compound & symmetry & case & experiment & theory & remark & result \\
\hline
C$_{5}$Si$_{3}$W$_{2}$ & R3m, #160 & - & - & SCAN & - & D(E) averaged from about 0.2 eV below to about 0.2 eV above E$_{F}$ 0.274 states/eV per atom \\
hafnium tungsten zirconium silicide (HfWZr$_{2}$Si$_{4}$) & Pm, #6 & cell parameters taken from HfWTi$_{2}$Si$_{4}$ & - & revTPSS & - & D(E) averaged from about 0.2 eV below to about 0.2 eV above E$_{F}$ 0.454 states/eV per atom \\
body-centered cubic Mo & - & - & - & revPBE & - & D(E) averaged from about 0.2 eV below to about 0.2 eV above E$_{F}$ 0.638 states/eV per atom; mean Fermi velocity ⟨v$_{F}$⟩ 7.591 10⁵ m/s \\
CuO$_{4}$S & F$\bar{4}$3m, #216 & - & CuO4S (CuO4S type, Pnma): ordered moment = 0.8 μB (for Cu, neutron diffraction) & PBE & - & D(E) averaged from about 0.2 eV below to about 0.2 eV above E$_{F}$ 0.973 states/eV per atom; spin polarization around the Fermi energy -99.39 %; maximum local spin moment 0.599 Bohr magnetons \\
tantalum selenide (TaSe$_{2}$) & - & sheet, uniaxial strain of +2% in the sheet plane, transverse to the shortest primitive vector, no Poisson relaxation & - & PW91 & - & D(E) averaged from about 0.2 eV below to about 0.2 eV above E$_{F}$ 0.800 states/eV per atom \\
Pb2CGe & P3m1 & - & - & LDA+SOC & - & D(E) averaged from about 0.2 eV below to about 0.2 eV above E$_{F}$ 0.382 states/eV per atom \\
W$_{2}$AuAl$_{5}$ intermetallic & P4/mmm, #123 & 10 GPa & - & LDA & - & D(E) averaged from about 0.2 eV below to about 0.2 eV above E$_{F}$ 0.208 states/eV per atom \\
PbSi & I$\bar{4}$m2, #119 & - & - & SCAN & - & D(E) averaged from about 0.2 eV below to about 0.2 eV above E$_{F}$ 0.434 states/eV per atom; mean Fermi velocity ⟨v$_{F}$⟩ 12.36 10⁵ m/s \\
HgMnSi & F-43m & on the lattice of AuMnSi & - & PBEsol & - & D(E) averaged from about 0.2 eV below to about 0.2 eV above E$_{F}$ 0.519 states/eV per atom; mean Fermi velocity ⟨v$_{F}$⟩ 5.210 10⁵ m/s; spin polarization around the Fermi energy -44.15 %; maximum local spin moment 3.749 Bohr magnetons \\
Ba$_{6}$AgIn intermetallic & P$\bar{6}$m2, #187 & - & - & RPBE & - & D(E) averaged from about 0.2 eV below to about 0.2 eV above E$_{F}$ 1.302 states/eV per atom \\
tin carbide (Sn$_{7}$C) & P3m1, #156 & - & - & r2SCAN & doubtful & D(E) averaged from about 0.2 eV below to about 0.2 eV above E$_{F}$ 0.280 states/eV per atom \\
CGe$_{3}$ & P3m1, #156 & - & - & r²SCAN+D3(BJ) & - & D(E) averaged from about 0.2 eV below to about 0.2 eV above E$_{F}$ 0.076 states/eV per atom \\